Calculated properties

r2SCAN predicts that MgNbB4 (space group Immm) has a ρ × λ (worst axis) of 22.8 ×10⁻¹⁶ Ω m².